| compound | space group | theory | result |
|---|---|---|---|
| orthorhombic Ni2Hf3Si3 | Cmcm, orthorhombic | r2SCAN meta-GGA | mean vibrational wavenumber of the Hf sublattice 126 cm-1; mean vibrational wavenumber of the Ni sublattice 193 cm-1; mean vibrational wavenumber of the Si sublattice 341 cm-1 |
| tetragonal spinel cupric chromite | - | r2SCAN+U | centroid of the phonon DOS 387 cm-1; equivalent Debye temperature for the first phonon frequency moment 743 K; max. phononic bandgap width 0 cm-1; ZPE 72.0 meV/atom; constant-volume specific heat capacity at 298 K 0.555 J g⁻¹ K⁻¹ |
| trigonal CaSiTeO6 | P312, trigonal | r2SCAN meta-GGA | mean vibrational wavenumber of the Ca sublattice 208 cm-1; mean vibrational wavenumber of the Si sublattice 493 cm-1; mean vibrational wavenumber of the Te sublattice 267 cm-1; mean vibrational wavenumber of the O sublattice 512 cm-1 |
| orthorhombic Ga2CaSe2S2 | Cccm, orthorhombic | r2SCAN meta-GGA | mean vibrational wavenumber of the Ca sublattice 125 cm-1; mean vibrational wavenumber of the Ga sublattice 181 cm-1; mean vibrational wavenumber of the Se sublattice 149 cm-1; mean vibrational wavenumber of the S sublattice 238 cm-1 |
| trigonal Ga2Mg2Se3S2 | P-3m1, trigonal | r2SCAN+rVV10 | mean vibrational wavenumber of the Mg sublattice 228 cm-1; mean vibrational wavenumber of the Ga sublattice 179 cm-1; mean vibrational wavenumber of the Se sublattice 147 cm-1; mean vibrational wavenumber of the S sublattice 249 cm-1 |
| monoclinic VYOSe2 | C2/m, monoclinic | r2SCAN meta-GGA | mean vibrational wavenumber of the Y sublattice 147 cm-1; mean vibrational wavenumber of the V sublattice 215 cm-1; mean vibrational wavenumber of the O sublattice 398 cm-1; mean vibrational wavenumber of the Se sublattice 149 cm-1 |
| tetragonal PtCs2O2 | I4/mmm, tetragonal | r2SCAN+rVV10 | mean vibrational wavenumber of the Cs sublattice 64 cm-1; mean vibrational wavenumber of the Pt sublattice 100 cm-1; mean vibrational wavenumber of the O sublattice 354 cm-1 |
| FeV2O4 | I41/a | r2SCAN+U | mean vibrational wavenumber of the Fe sublattice 184 cm-1; mean vibrational wavenumber of the V sublattice 289 cm-1; mean vibrational wavenumber of the O sublattice 447 cm-1 |
| SrAg2SiSe4 | I222 | r2SCAN+rVV10 | mean vibrational wavenumber of the Ag sublattice 76 cm-1; mean vibrational wavenumber of the Sr sublattice 86 cm-1; mean vibrational wavenumber of the Si sublattice 365 cm-1; mean vibrational wavenumber of the Se sublattice 139 cm-1 |
| ZrGe2 | Cmcm | r2SCAN meta-GGA | mean vibrational wavenumber of the Zr sublattice 174 cm-1; mean vibrational wavenumber of the Ge sublattice 166 cm-1 |
| monoclinic lithium tetrahydridoberyllate | P21/c, monoclinic | r2SCAN meta-GGA | mean vibrational wavenumber of the Li sublattice 289 cm-1; mean vibrational wavenumber of the Be sublattice 515 cm-1; mean vibrational wavenumber of the H sublattice 1080 cm-1 |
| monoclinic Ir2Y5O12 | C2/m, monoclinic | r2SCAN meta-GGA | mean vibrational wavenumber of the Y sublattice 182 cm-1; mean vibrational wavenumber of the Ir sublattice 191 cm-1; mean vibrational wavenumber of the O sublattice 422 cm-1 |
| MnScInS4 | Imma | r2SCAN meta-GGA | centroid of the phonon DOS 199 cm-1; equivalent Debye temperature for the first phonon frequency moment 381 K; max. phononic bandgap width 0 cm-1; ZPE 36.9 meV/atom; constant-volume specific heat capacity at 298 K 0.466 J g⁻¹ K⁻¹ |
| SrGeWO6 | P312 | r2SCAN meta-GGA | mean vibrational wavenumber of the Sr sublattice 123 cm-1; mean vibrational wavenumber of the Ge sublattice 266 cm-1; mean vibrational wavenumber of the W sublattice 179 cm-1; mean vibrational wavenumber of the O sublattice 469 cm-1 |
| orthorhombic ZnCd2Se2S | Cmc21, orthorhombic | r2SCAN+rVV10 | mean vibrational wavenumber of the Cd sublattice 100 cm-1; mean vibrational wavenumber of the Zn sublattice 146 cm-1; mean vibrational wavenumber of the Se sublattice 152 cm-1; mean vibrational wavenumber of the S sublattice 259 cm-1 |
| Ba2CuAuO4 | P4/mmm | r2SCAN meta-GGA | centroid of the phonon DOS 227 cm-1; equivalent Debye temperature for the first phonon frequency moment 436 K; max. phononic bandgap width 23 cm-1; ZPE 42.3 meV/atom; constant-volume specific heat capacity at 298 K 0.293 J g⁻¹ K⁻¹ |
| triclinic Nb2Cu3O8 | P-1, triclinic | r2SCAN meta-GGA | mean vibrational wavenumber of the Cu sublattice 202 cm-1; mean vibrational wavenumber of the Nb sublattice 250 cm-1; mean vibrational wavenumber of the O sublattice 436 cm-1 |
| SrAl4 | I4/mmm | r2SCAN meta-GGA | mean vibrational wavenumber of the Sr sublattice 104 cm-1; mean vibrational wavenumber of the Al sublattice 231 cm-1 |
| triclinic NbCuO3F | P-1, triclinic | r2SCAN meta-GGA | mean vibrational wavenumber of the Cu sublattice 206 cm-1; mean vibrational wavenumber of the Nb sublattice 269 cm-1; mean vibrational wavenumber of the O sublattice 451 cm-1; mean vibrational wavenumber of the F sublattice 289 cm-1 |
| half-Heusler PdYSb | F-43m, cubic | r2SCAN meta-GGA | mean vibrational wavenumber of the Y sublattice 152 cm-1; mean vibrational wavenumber of the Pd sublattice 116 cm-1; mean vibrational wavenumber of the Sb sublattice 127 cm-1 |
| cubic Laves phase lanthanum dialuminide | - | r2SCAN meta-GGA | mean vibrational wavenumber of the La sublattice 98 cm-1; mean vibrational wavenumber of the Al sublattice 216 cm-1 |
| morinite (NaCa2Al2(PO4)2(OH)F4·2H2O) | - | r2SCAN meta-GGA | mean vibrational wavenumber of the F sublattice 327 cm-1 |
| monoclinic disodium disilicate | P21/c, monoclinic | r2SCAN meta-GGA | mean vibrational wavenumber of the Na sublattice 195 cm-1; mean vibrational wavenumber of the Si sublattice 596 cm-1; mean vibrational wavenumber of the O sublattice 509 cm-1 |
| Be2SnSiAs4 | I-4 | r2SCAN meta-GGA | mean vibrational wavenumber of the Be sublattice 468 cm-1; mean vibrational wavenumber of the Sn sublattice 146 cm-1; mean vibrational wavenumber of the Si sublattice 340 cm-1; mean vibrational wavenumber of the As sublattice 180 cm-1 |